1. gas-phase dissociation GeCl(OMe) → Ge(OMe) + Cl: ωB97M-V//ωB97X-D3(BJ) (remark: not checked against measurements) bond dissociation energy at 0 K 4.32 eV
2. Ru(chd)(CO)3 adsorbed on Ru(0001) precovered with 10.1 H per nm², 1.59 nm² cell, chd: 1,3-cyclohexadiene: optB88-vdW//rev-vdW-DF2 (remark: the same calculation in rev-vdW-DF2 missed its lab check on clean surfaces; the search may have missed a lower arrangement of the layer) adsorption energy E$_{ads}$ (negative = bound) -2.85 eV, change in adsorbate binding energy from the clean surface (positive = weakened, negative = strengthened) 0.59 eV
3. tetragonal (P42/nmc) ZrO$_2$:Sc with Sc at a cation-site fraction of 12.5% and compensating V_O at an O-site fraction of 3.12%, stress-free, one quasi-random Zr28Sc4O62 cell: HSE06 (remark: the same calculation in r2SCAN+rVV10 missed its lab check) orientationally averaged static dielectric constant, clamped cell 35.3, smallest principal value of ε$_r$^S (static) 21.8, intermediate principal component of the static permittivity tensor (clamped) 38.1, largest principal static dielectric constant at fixed strain 45.9
4. 4H-CSi, vacancy–hydrogen defect pair (V$_\text{Si}$–H$_\text{i}$), 4H polytype, charge -3, Cs symmetry, local vibrational mode: the highest of 3 found about its light atoms, mainly a stretch of C-H: r²SCAN (remark: further local modes may be missing) proportion of the vibrational mode's kinetic energy localised on the hydrogen of the defect 0.93, mode KE fraction on one C (1.10 Å from defect H) 0.07, angle between the c axis and the displacement of the defect H atom 71 deg